RhCo3Fe2Si2 (No. 115) by r2SCAN+rVV10 → energy of formation -0.43 eV/atom
Li3MnFe2F12 (I41md) by r2SCAN+U → largest altermagnetic splitting 0.48 eV, mean altermagnetic splitting 0.188 eV, lead of the best altermagnetic order over the best other 5.5 meV per magnetic atom
In2Ca (No. 194) by r2SCAN meta-GGA → volume 27.0 Å³/atom
colquiriite-type AlSrLiF6 by r2SCAN meta-GGA → energy of formation -3.87 eV/atom
K2BaOsO6 (Fm-3m) by r2SCAN meta-GGA → density 4.81 g/cm³, cohesive energy 4.63 eV/atom
TaLuGe (No. 139) by r2SCAN meta-GGA → density 11.84 g/cm³, energy above competing phases 18 meV/atom, cohesive energy 6.02 eV/atom, states at Fermi level 0.58 per eV per atom
BaFeO3 (R-3m) by r2SCAN+U → energy of formation -2.20 eV/atom
Ra2AgFeS4 (P21/m) by r2SCAN+rVV10 → density 5.88 g/cm³, energy above competing phases -24 meV/atom, cohesive energy 4.39 eV/atom
In2Ag2GeS6 (No. 9) by a fit to the RPA's screening (on r2SCAN's bands) → inverse range of the screening 1.25 Å⁻¹
Co3Ni2O8 (No. 166), element: Li by r2SCAN+U → mean binding energy of Li in the voids 4.31 eV per atom, mean voltage on filling with Li 4.31 V, swelling on filling with Li -0.1 %, Li atoms taken up per formula unit 1, energy above rivals once filled with Li 67 meV per atom
Cs2TlCuF6 (Cmmm) by r2SCAN+rVV10 → density 6.03 g/cm³, cohesive energy 3.78 eV/atom
PtThGe (No. 186), compare: mixture by DFT-LDA → computed band gap in LDA 0.00 eV
CoInCm2O6 (No. 14) by r2SCAN meta-GGA → energy of formation -2.53 eV/atom
Fe4AsP (No. 6) by r2SCAN meta-GGA → largest atomic moment 2.85 μB, magnetisation 0.00 T, size of the spin polarisation at Fermi level 0.0 %
PdFeCu3O8 (No. 5) by r2SCAN meta-GGA → density 5.92 g/cm³, energy above competing phases 23 meV/atom, cohesive energy 4.09 eV/atom
CsAgCl2 (P4/nmm) by HSE06 hybrid DFT → computed band gap 3.79 eV; vs lab value: CsAgCl2 (Cmcm): optical gap = 4.38 eV (powder, indirect, microcrystals grown with NaCl additive (Na/Ag = 0.5), Tauc plot)
MnLa2LiO6 (No. 14) by r2SCAN+U → net moment 0.20 μB/atom
TlIO4 (No. 88) by HSE06 hybrid DFT → computed least direct gap 3.34 eV
antifluorite Rb2O by HSE06 hybrid DFT → computed band gap 2.64 eV
Pt3ScB (No. 99) by r2SCAN meta-GGA → volume 15.0 Å³/atom
BaSrFe4O8 (P-31m) by r2SCAN meta-GGA → energy of formation -2.18 eV/atom
Th2SrBaO6 (No. 155) by r2SCAN meta-GGA → net moment 0.00 μB/atom
TlCs2Cl6 (No. 225) by r2SCAN+rVV10 → bulk modulus 18 GPa
Bi13O12Cl15 (No. 2), NSP calculation by r2SCAN+rVV10 → energy of formation -1.45 eV/atom